Calculated properties

rhombohedral Ti3Mo2 (R-3m) by r²SCAN+SOC => DOS near EF (about ±0.2 eV) 1.181 states/eV per atom